Computed values

formula	system	functional	remark	result
surface reaction cyclo[CCHCH(O)CHCHCH](ads) → cyclo[CCCH(O)CHCHCH](ads) + H(ads) on Mo(321)	-	RPBE//rev-vdW-DF2	not checked against measurements	reaction energy with each species adsorbed separately -0.88 eV
reaction Ru(CH3)Cp(CO)2* + H* → Ru(CH3)(CO)2* + CpH* on Ru(0001)	-	rev-vdW-DF2	this method puts whole depositions too far uphill	reaction energy with each species adsorbed separately -0.30 eV
amorphous SiO2 with 4.1 OH/nm²	reaction O-H* + HfI4 → O-HfI3* + HI at a full inhibitor layer of acetic acid (bound by AcOH + OH* → C2H3O2* + H2O; 3.4 per nm²), lateral cell area: 1.45 nm²	HSE06-D3(BJ)//r²SCAN+rVV10	not checked against measurements; one patch of a glass that a learned potential made; the slab has a lower form	final-state energy with products adsorbed, relative to reactants at infinite separation -1.22 eV; overall energy change of reaction from isolated reactants to isolated products -0.66 eV
the reaction Rh(CH2CHCH2)* + H* → Rh* + CH3CHCH2* on Rh(211)	-	rev-vdW-DF2	this method puts whole depositions too far uphill	reaction energy with each species adsorbed separately 0.33 eV